Calculated properties

- amorphous Ga-Zn-O with Ga:Zn = 1:2, O atom (bonded to 1 Ga and 2 Zn; 2.93 Å from the defect) at interstitial H (charge -1; as a hydroxyl; nearest metals Zn at 2.5 Å, Zn at 2.7 Å, Zn at 2.8 Å, Ga at 2.9 Å and Ga at 3.0 Å): LAK on r2SCAN geometries (remark: such values missed their lab check; a learned potential made the glass; it may ionize in a larger cell; metals trap two of the electrons, and in HSE06 such forms are almost never as stable as charge +1) quadrupole coupling C_Q of ¹⁷O 4.86 MHz
- gas-phase reaction BCl2(NHtBu) → BCl2(NH2) + Me2C=CH2: transition-state theory on ωB97M-V//PBE0-D3(BJ) (remark: not checked against measurements) log10 of the high-pressure rate constant in s⁻¹ (200 °C) -18.3, log10 of the high-pressure rate constant in s⁻¹ (300 °C) -12.5, log10 of the high-pressure rate constant in s⁻¹ (400 °C) -8.5
- InGaZnO$_4$ (indium gallium zinc oxide) (space group P2/m, monoclinic), Al substituting for Ga neighboring an interstitial H atom, Ga and Zn ordered in rows, charge +1, C1 but nearly Cs symmetry, local vibrational mode: the highest of 4, mainly a stretch of O-H: DFT (r2SCAN) share of the mode's kinetic energy (on the defect's H) 0.95, share of the mode's kinetic energy (on an O 0.97 Å from the defect's H) 0.05
- unsaturated bond on a C atom bonded to three Si atoms, close to the interface of Al$_2$O$_3$ on 4H-SiC(0001), 1.0 Å deep in 4H-SiC, interface 2, C-face (000$\bar{1}$) 4H-SiC/Al$_2$O$_3$: hybrid DFT (HSE06) (remark: one site in one model) net spin moment (charge state -1) 0.00 μB, length of the C atom's shortest bond, to Si (charge state -1) 1.801 Å, intrinsic atomic orbital (IAO) charge of the C atom (charge state -1) -1.16 e